Calculated properties

scheelite-type calcium selenate, (121) facet by r2SCAN → surface formation energy 0.6 J/m2